{"compound": "Co2PtS4", "space_group": "Fd-3m", "method": "r²SCAN", "reflectance (450 nm) [%]": 51, "reflectance (550 nm) [%]": 50, "reflectance (633 nm) [%]": 50, "reflectance (650 nm) [%]": 50}
{"compound": "TaCu2Au3", "space_group": "P4/mmm", "method": "r²SCAN", "reflectance (450 nm) [%]": 50, "reflectance (550 nm) [%]": 60, "reflectance (633 nm) [%]": 70, "reflectance (650 nm) [%]": 71}
{"compound": "EuPt4B", "space_group": "P6/mmm", "method": "r²SCAN", "reflectance (450 nm) [%]": 51, "reflectance (550 nm) [%]": 57, "reflectance (633 nm) [%]": 56, "reflectance (650 nm) [%]": 56}
{"compound": "Ag5ZnAl2", "space_group": "Pbam", "method": "r²SCAN", "reflectance (450 nm) [%]": 69, "reflectance (550 nm) [%]": 70, "reflectance (633 nm) [%]": 71, "reflectance (650 nm) [%]": 70}
{"compound": "Ba2Pd3AgGe4", "space_group": "P-4m2", "method": "r²SCAN", "reflectance (450 nm) [%]": 40, "reflectance (550 nm) [%]": 63, "reflectance (633 nm) [%]": 66, "reflectance (650 nm) [%]": 66}
{"compound": "La2RhIn6Sn2", "space_group": "P4/mmm", "method": "r²SCAN", "reflectance (450 nm) [%]": 61, "reflectance (550 nm) [%]": 63, "reflectance (633 nm) [%]": 64, "reflectance (650 nm) [%]": 65}
{"compound": "Sr6Pd2Cu", "space_group": "C2/m", "method": "r2SCAN+rVV10", "reflectance (450 nm) [%]": 39, "reflectance (550 nm) [%]": 55, "reflectance (633 nm) [%]": 65, "reflectance (650 nm) [%]": 66}
{"compound": "Pt2AsTe", "space_group": "R3m", "method": "r2SCAN+rVV10", "reflectance (450 nm) [%]": 57, "reflectance (550 nm) [%]": 63, "reflectance (633 nm) [%]": 67, "reflectance (650 nm) [%]": 67}